Simulation summary

HISS gives rhombohedral SnCr2NiO6 in R3, #146 a magnetic moment of 0.40 μB per atom.
DFT (PBEsol) predicts that RuTeSe in Pmn21 (remark: doubtful) has a mean electronic relative permittivity of 19.96, a mean lattice thermal conductivity at 300 K of 23.40 W/(m K), a mean lattice thermal conductivity at 300 K with a single isotope of each element of 26.48 W/(m K) and a long-wavelength refractive index (mean over directions) of 4.467.
r2SCAN meta-GGA gives half-Heusler ScPtSb in F-43m (-2% biaxial strain in the (110) plane) a density of 9.592 g/cm³, a mean distance to the nearest neighbour of 2.708 Å, a shortest distance from Sc to its first shell of neighbours of 2.706 Å, a longest distance from Sc to its first shell of neighbours of 2.755 Å and a strain normal to the (110) plane of 1.570 %.
r2SCAN meta-GGA predicts that monoclinic ordered Rb2.5Na0.5CO3F in Pm, #6 has a density of 3.490 g/cm³, a mean distance to the nearest neighbour of 1.916 Å, a lattice constant a of 7.452 Å, a lattice constant b of 5.918 Å, a lattice constant c of 7.524 Å and a β of the conventional cell of 119.3 °.